Crystal & System & Theory & Remark & Initial-state chemical shift of the Zn 1s binding energy from its mean in the defect-free film [eV] & ΔEB(Zn 1s, initial state) with respect to the same site in the defect-free cell [eV] \\
\hline
InGaZnO4 quenched into the amorphous state at 270 K ps⁻¹ & Zn atom (bonded to 4 O; 3.42 Å from the defect) at an O vacancy holding one H (charge -1; as H on metal; the missing O was bonded to 1 In, 1 Ga and 2 Zn; nearest metals Ga at 1.9 Å, Zn at 2.1 Å, In at 2.3 Å, Ga at 2.4 Å and Zn at 2.5 Å) & DFT-r2SCAN & not checked against measurements; a learned potential made the glass; metals trap two of the electrons, and in HSE06 such forms are almost never as stable as charge +1; without the cell's charged background, about 0.2 eV higher per unit of positive charge; with the core hole its sign may differ & 0.36 & 0.05 \\